DFT results

Ni1 Pt1 (space group P3m1), (11-20) facet, t_film = 4.0 Å | LDA | net moment: 0.65 μB per atom